Computed values

1. Ti2GeN in P63/mmc: isotropic Eliashberg theory in r2SCAN isotropic Eliashberg T_c 1.3 K
2. SrSmAl4 in F-43m: isotropic Eliashberg theory in r2SCAN isotropic Eliashberg T_c 0.2 K
3. PdP3 in Im-3: isotropic Eliashberg theory in r2SCAN isotropic Eliashberg T_c 6.3 K
4. Ni3S2 in R32: isotropic Eliashberg theory in r2SCAN isotropic Eliashberg T_c 0.0 K
5. VTiN in P4/nmm: isotropic Eliashberg theory in PBEsol isotropic Eliashberg T_c 0.0 K
6. Nb2Ge in I4/mcm, spin-orbit: if heavy: isotropic Eliashberg theory in r2SCAN isotropic Eliashberg T_c 5.3 K; vs lab value: Nb2Ge (phase not stated): superconducting temperature = 1.9 K
7. Ru3Tc in P63/mmc: isotropic Eliashberg theory in r2SCAN isotropic Eliashberg T_c 2.2 K
8. NbLaSi3 in P63/mmc: isotropic Eliashberg theory in PBEsol isotropic Eliashberg T_c 2.8 K
9. BeCu4Nd in P-6m2: isotropic Eliashberg theory in PBEsol isotropic Eliashberg T_c 1.6 K
10. CoHoGe3 in I4mm: isotropic Eliashberg theory in r2SCAN isotropic Eliashberg T_c 0.0 K
11. V5P2N in Pbam: isotropic Eliashberg theory in r2SCAN isotropic Eliashberg T_c 1.5 K
12. Ni6ErSi4 in P-6m2: isotropic Eliashberg theory in r2SCAN isotropic Eliashberg T_c 0.0 K
13. Cd4BaGe2 in P42/mnm: isotropic Eliashberg theory in PBEsol isotropic Eliashberg T_c 2.2 K
14. Cu5Ag in P4/mmm: isotropic Eliashberg theory in r2SCAN isotropic Eliashberg T_c 0.0 K
15. Ta2Zr4C5 in C2/m: isotropic Eliashberg theory in r2SCAN isotropic Eliashberg T_c 0.1 K
16. Mo2Si in I4/mcm: isotropic Eliashberg theory in r2SCAN isotropic Eliashberg T_c 5.1 K
17. hexagonal V2N: isotropic Eliashberg theory in r2SCAN isotropic Eliashberg T_c 1.1 K
18. Ni4Sc3As4 in Immm: isotropic Eliashberg theory in PBEsol isotropic Eliashberg T_c 0.0 K
19. MgNd2Ge2 in P4/mbm: isotropic Eliashberg theory in r2SCAN isotropic Eliashberg T_c 0.0 K
20. MoNb3 in Fm-3m: isotropic Eliashberg theory in PBEsol isotropic Eliashberg T_c 4.2 K; vs lab value: Nb0.75Mo0.25 (alloy, bcc, Im-3m): superconducting temperature = 3.4 K
21. TlIrSm4 in F-43m: isotropic Eliashberg theory in r2SCAN isotropic Eliashberg T_c 0.9 K
22. Zr4BN3 in R-3m, spin-orbit: if heavy: isotropic Eliashberg theory in r2SCAN isotropic Eliashberg T_c 10.0 K
23. B1 ZrN, spin-orbit: if heavy: isotropic Eliashberg theory in r2SCAN isotropic Eliashberg T_c 13.6 K; vs lab value: superconducting temperature = 10.7 K (B1, NaCl type)
24. ZnZr3S in Cmcm: isotropic Eliashberg theory in PBEsol isotropic Eliashberg T_c 2.6 K
25. Sc2SbO in Pmmn: isotropic Eliashberg theory in r2SCAN isotropic Eliashberg T_c 0.2 K